According to r2SCAN, a Ga atom (neighbours O at 1.81, 1.82, 1.83 and 1.92 Å; nearest metal Ga at 2.87 Å; 3.07 Å from the defect) at an O vacancy (charge +1; the missing O was bonded to 2 Ga and 1 Zn; nearest metals Ga at 1.9 Å, Ga at 1.9 Å, Zn at 2.6 Å, Ga at 3.1 Å and Ga at 3.3 Å) in a-Ga-Zn-O (cation ratio Ga:Zn = 5:1) (remark: a learned potential made the glass; this form is never the stable one in HSE06) has an atomic s spin population ρ_s in the PAW sphere of -0.002 electrons, an α minus β p-electron population in the atom's PAW sphere of -0.003 electrons and a l = 2 spin population in the atom's PAW augmentation sphere of 0.000 electrons.
At the LAK on r2SCAN geometries level, an O atom (neighbours Ga at 1.88 Å (which has 4 O), Zn at 1.98 Å (3 O), Zn at 2.04 Å (4 O), In at 2.37 Å (5 O); 3.19 Å from the defect) at an O vacancy (charge +1; the missing O was bonded to 1 In and 2 Zn; nearest metals Zn at 1.9 Å, Zn at 2.0 Å, In at 2.7 Å, Ga at 3.6 Å and Zn at 3.6 Å) in amorphous InGaZnO4 cooled from the melt at 270 K/ps (remark: a learned potential made the glass; this form is never the stable one in HSE06) shows an atomic s spin population ρ_s in the PAW sphere of 0.005 electrons and an α minus β p-electron population in the atom's PAW sphere of 0.050 electrons.
According to r2SCAN, an In atom (neighbours O at 2.03, 2.17, 2.20 and 2.27 Å; nearest metal Zn at 2.78 Å; 1.98 Å from the defect) with the most spin in its sphere at an O vacancy (charge +1; the missing O was bonded to 1 In and 2 Zn; nearest metals Zn at 1.6 Å, In at 2.0 Å, Zn at 2.5 Å, Zn at 3.3 Å and Zn at 3.4 Å) in amorphous multicomponent oxide with In, Ga and Zn cations in a mole ratio of 2:1:3 (remark: a learned potential made the glass; the structure isn't a minimum in HSE06; it may ionize in a larger cell; this form is never the stable one in HSE06) has an atomic s spin population ρ_s in the PAW sphere of 0.072 electrons, an α minus β p-electron population in the atom's PAW sphere of 0.051 electrons and a l = 2 spin population in the atom's PAW augmentation sphere of 0.016 electrons.
At the HSE06 on r2SCAN geometries level, a Ga atom (neighbours O at 1.87, 1.88 and 1.90 Å; nearest metal Ga at 2.99 Å; 1.87 Å from the defect) with the most spin in its sphere at an O vacancy (charge +1; the missing O was bonded to 3 Ga; nearest metals Ga at 1.9 Å, Ga at 2.2 Å, Ga at 2.3 Å, Ga at 3.3 Å and Ga at 3.4 Å) in amorphous form of Ga2O3 (remark: a learned potential made the glass; this form is never the stable one in HSE06) shows an atomic s spin population ρ_s in the PAW sphere of 0.163 electrons, an α minus β p-electron population in the atom's PAW sphere of 0.125 electrons and a l = 2 spin population in the atom's PAW augmentation sphere of 0.008 electrons.
At the LAK on r2SCAN geometries level, a Ga atom (neighbours O at 1.80, 1.83, 1.86 and 1.93 Å; nearest metal Zn at 3.02 Å; 3.93 Å from the defect) at an O vacancy (charge +1; the missing O was bonded to 1 Ga and 3 Zn; nearest metals Zn at 1.7 Å, Zn at 1.7 Å, Zn at 2.5 Å, Ga at 2.8 Å and Zn at 3.1 Å) in amorphous multicomponent oxide with In, Ga and Zn cations in a mole ratio of 1:3:6 (remark: a learned potential made the glass; this form is never the stable one in HSE06) shows an atomic s spin population ρ_s in the PAW sphere of 0.002 electrons, an α minus β p-electron population in the atom's PAW sphere of 0.002 electrons and a l = 2 spin population in the atom's PAW augmentation sphere of 0.001 electrons.
At the r2SCAN level, a Zn atom (neighbours O at 1.91, 1.99, 2.19, 2.22 and 2.39 Å; H at 2.02 Å; nearest metal Ga at 2.83 Å; 2.02 Å from the defect) at interstitial H (charge 0; as H on metal; nearest metals Zn at 1.7 Å, Zn at 2.0 Å, Zn at 3.0 Å, Zn at 3.2 Å and In at 3.3 Å) in amorphous multicomponent oxide with In, Ga and Zn cations in a mole ratio of 1:1:4 (remark: a learned potential made the glass; the structure isn't a minimum in HSE06; this form is never the stable one in HSE06) shows an atomic s spin population ρ_s in the PAW sphere of -0.007 electrons, an α minus β p-electron population in the atom's PAW sphere of 0.000 electrons and a l = 2 spin population in the atom's PAW augmentation sphere of 0.033 electrons.
At the LAK on r2SCAN geometries level, an H atom (neighbours Zn at 1.72 Å (which has 3 O), In at 2.10 Å (5 O); nearest O at 2.60 and 2.63 Å; H at 1.74 Å) with the most spin in its sphere at an O vacancy holding two H (charge +1; as two H on metals; the missing O was bonded to 4 In and 1 Zn; nearest metals Zn at 1.9 Å, In at 2.4 Å, In at 2.6 Å, In at 2.8 Å and In at 2.8 Å) in a-In-Zn-O (cation ratio In:Zn = 5:1) (remark: a learned potential made the glass; the structure isn't a minimum in HSE06; this form is never the stable one in HSE06) shows an atomic s spin population ρ_s in the PAW sphere of 0.158 electrons.
At the LAK on r2SCAN geometries level, an O atom (neighbours Ga at 2.03 Å (which has 5 O), Ga at 2.07 Å (4 O), In at 2.13 Å (5 O), In at 2.24 Å (4 O); 2.48 Å from the defect) at an O vacancy holding one H (charge 0; as H on metal; the missing O was bonded to 3 In and 1 Ga; nearest metals Ga at 1.8 Å, In at 2.2 Å, In at 2.4 Å, In at 2.8 Å and Ga at 3.0 Å) in amorphous In-Ga oxide (In:Ga = 1:2) (remark: a learned potential made the glass; this form is never the stable one in HSE06) shows an atomic s spin population ρ_s in the PAW sphere of 0.006 electrons and an α minus β p-electron population in the atom's PAW sphere of 0.048 electrons.